Computed values

[DFT-r2SCAN] amorphous InGaO_x (In/Ga = 1/5), O atom (bonded to 3 Ga; 2.80 Å from the defect) at an O vacancy (charge +2; the missing O was bonded to 3 Ga; nearest metals Ga at 2.0 Å, Ga at 2.2 Å, Ga at 2.3 Å, Ga at 3.2 Å and Ga at 3.9 Å) (remark: not checked against measurements; a learned potential made the glass; without the cell's charged background, about 0.2 eV higher per unit of positive charge; with the core hole its sign may differ): initial-state O 1s binding-energy shift (relative to its element's mean in the defect-free film) = 0.57 eV, initial-state O 1s binding-energy shift (relative to the same atom without the defect) = 0.79 eV
[DFT-r2SCAN] am-Ga2O3, O atom (bonded to 3 Ga; 3.86 Å from the defect) at an O vacancy holding two H (charge +2; as one H on metal and a hydroxyl; the missing O was bonded to 3 Ga; nearest metals Ga at 1.8 Å, Ga at 1.9 Å, Ga at 2.2 Å, Ga at 2.8 Å and Ga at 2.9 Å) (remark: not checked against measurements; a learned potential made the glass; without the cell's charged background, about 0.2 eV higher per unit of positive charge; with the core hole its sign may differ): initial-state O 1s binding-energy shift (relative to its element's mean in the defect-free film) = -0.40 eV, initial-state O 1s binding-energy shift (relative to the same atom without the defect) = 0.04 eV
[DFT-r2SCAN] amorphous In-Ga-Zn oxide (In:Ga:Zn = 4:2:3), O atom (bonded to 3 In; 3.31 Å from the defect) at interstitial H (charge -1; as H on metal; nearest metals Zn at 1.7 Å, Zn at 1.8 Å, In at 2.4 Å, In at 3.2 Å and Ga at 3.2 Å) (remark: not checked against measurements; a learned potential made the glass; usually not the lowest form at this charge; includes a lasting rearrangement of the glass; without the cell's charged background, about 0.2 eV higher per unit of positive charge; with the core hole its sign may differ): initial-state O 1s binding-energy shift (relative to its element's mean in the defect-free film) = 0.01 eV, initial-state O 1s binding-energy shift (relative to the same atom without the defect) = 0.11 eV
[DFT-r2SCAN] amorphous In-Ga-Zn oxide (In:Ga:Zn = 2:2:1), O atom (bonded to 3 Ga; 3.59 Å from the defect) at interstitial H (charge -1; as a hydroxyl; nearest metals Zn at 2.5 Å, Ga at 2.5 Å, In at 2.7 Å, Ga at 2.8 Å and Ga at 2.8 Å) (remark: not checked against measurements; a learned potential made the glass; metals trap two of the electrons, and in HSE06 such forms are almost never as stable as charge +1; without the cell's charged background, about 0.2 eV higher per unit of positive charge; with the core hole its sign may differ): initial-state O 1s binding-energy shift (relative to its element's mean in the defect-free film) = 0.59 eV, initial-state O 1s binding-energy shift (relative to the same atom without the defect) = 0.02 eV
[DFT-r2SCAN] amorphous 1:3:6 indium-gallium-zinc oxide, O atom (bonded to 1 In, 1 Ga and 2 Zn; 2.71 Å from the defect) at an O vacancy (charge +2; the missing O was bonded to 1 In and 2 Zn; nearest metals In at 2.1 Å, Zn at 2.3 Å, Zn at 3.0 Å, Ga at 3.3 Å and Zn at 3.4 Å) (remark: not checked against measurements; a learned potential made the glass; without the cell's charged background, about 0.2 eV higher per unit of positive charge; with the core hole its sign may differ): initial-state O 1s binding-energy shift (relative to its element's mean in the defect-free film) = 0.90 eV, initial-state O 1s binding-energy shift (relative to the same atom without the defect) = 0.73 eV
[DFT-r2SCAN] am-InGaZnO4, O atom (bonded to 2 In and 1 Zn; 3.92 Å from the defect) at interstitial H (charge +1; as a hydroxyl; nearest metals In at 2.5 Å, In at 2.7 Å, Ga at 2.7 Å, Ga at 2.9 Å and In at 3.1 Å) (remark: not checked against measurements; a learned potential made the glass; without the cell's charged background, about 0.2 eV higher per unit of positive charge; with the core hole its sign may differ): initial-state O 1s binding-energy shift (relative to its element's mean in the defect-free film) = -0.12 eV, initial-state O 1s binding-energy shift (relative to the same atom without the defect) = 0.23 eV
[DFT-r2SCAN] amorphous 3:1:1 indium-gallium-zinc oxide, O atom (neighbours Ga at 1.86 Å (which has 4 O), In at 2.12 Å (5 O), In at 2.37 Å (6 O); 2.2 Å from the defect) at an O vacancy (charge +2; the missing O was bonded to 2 In and 1 Ga; nearest metals Ga at 1.9 Å, In at 2.2 Å, In at 2.2 Å, In at 3.4 Å and In at 3.8 Å) (remark: not checked against measurements; a learned potential made the glass; includes a lasting rearrangement of the glass; without the cell's charged background, about 0.2 eV higher per unit of positive charge; with the core hole its sign may differ): initial-state O 1s binding-energy shift (relative to its element's mean in the defect-free film) = 0.26 eV, initial-state O 1s binding-energy shift (relative to the same atom without the defect) = 0.66 eV
[DFT-r2SCAN] amorphous 2:1:1 indium-gallium-zinc oxide, O atom (bonded to 2 In and 2 Ga; 2.81 Å from the defect) at an O vacancy holding one H (charge +1; as H on metal; the missing O was bonded to 2 Ga and 1 Zn; nearest metals Ga at 1.8 Å, Zn at 1.9 Å, Ga at 2.6 Å, Ga at 2.7 Å and Ga at 3.7 Å) (remark: not checked against measurements; a learned potential made the glass; without the cell's charged background, about 0.2 eV higher per unit of positive charge; with the core hole its sign may differ): initial-state O 1s binding-energy shift (relative to its element's mean in the defect-free film) = 0.94 eV, initial-state O 1s binding-energy shift (relative to the same atom without the defect) = 0.05 eV
[DFT-r2SCAN] amorphous 5:1:6 indium-gallium-zinc oxide, O atom (bonded to 3 In and 1 Ga; 3.51 Å from the defect) at an O vacancy holding one H (charge +1; as H on metal; the missing O was bonded to 1 In, 1 Ga and 2 Zn; nearest metals Ga at 1.8 Å, Zn at 2.0 Å, In at 2.1 Å, Zn at 2.7 Å and Zn at 3.0 Å) (remark: not checked against measurements; a learned potential made the glass; without the cell's charged background, about 0.2 eV higher per unit of positive charge; with the core hole its sign may differ): initial-state O 1s binding-energy shift (relative to its element's mean in the defect-free film) = 0.09 eV, initial-state O 1s binding-energy shift (relative to the same atom without the defect) = 0.00 eV
[DFT-r2SCAN] amorphous In-Ga-Zn oxide (In:Ga:Zn = 2:1:2), O atom (bonded to 2 Ga and 1 Zn; 3.35 Å from the defect) at an O vacancy (charge +2; the missing O was bonded to 1 Ga and 3 Zn; nearest metals Ga at 1.8 Å, Zn at 2.0 Å, Zn at 2.2 Å, Zn at 2.7 Å and In at 3.6 Å) (remark: not checked against measurements; a learned potential made the glass; without the cell's charged background, about 0.2 eV higher per unit of positive charge; with the core hole its sign may differ): initial-state O 1s binding-energy shift (relative to its element's mean in the defect-free film) = 0.14 eV, initial-state O 1s binding-energy shift (relative to the same atom without the defect) = 0.03 eV
[DFT-r2SCAN] amorphous 1:2:1 indium-gallium-zinc oxide, O atom (neighbours Ga at 1.83 Å (which has 4 O), Ga at 1.85 Å (4 O), Zn at 1.99 Å (4 O); 3.11 Å from the defect) at an O vacancy (charge +2; the missing O was bonded to 3 Ga; nearest metals Ga at 2.5 Å, Ga at 2.6 Å, Ga at 2.8 Å, Zn at 3.5 Å and Ga at 3.6 Å) (remark: not checked against measurements; a learned potential made the glass; includes a lasting rearrangement of the glass; without the cell's charged background, about 0.2 eV higher per unit of positive charge; with the core hole its sign may differ): initial-state O 1s binding-energy shift (relative to its element's mean in the defect-free film) = 0.19 eV, initial-state O 1s binding-energy shift (relative to the same atom without the defect) = 0.33 eV
[DFT-r2SCAN] amorphous InGaO_x (In/Ga = 1/1), O atom (of a hydroxyl; neighbours Ga at 1.94 Å (which has 4 O), In at 2.15 Å (5 O); H at 0.970 Å; 0.97 Å from the defect) at interstitial H (charge -1; as a hydroxyl; nearest metals Ga at 2.4 Å, In at 2.6 Å, Ga at 2.9 Å, Ga at 3.0 Å and Ga at 3.1 Å) (remark: not checked against measurements; a learned potential made the glass; metals trap two of the electrons, and in HSE06 such forms are almost never as stable as charge +1; includes a lasting rearrangement of the glass; without the cell's charged background, about 0.2 eV higher per unit of positive charge; with the core hole its sign may differ): initial-state O 1s binding-energy shift (relative to its element's mean in the defect-free film) = 0.78 eV, initial-state O 1s binding-energy shift (relative to the same atom without the defect) = 0.76 eV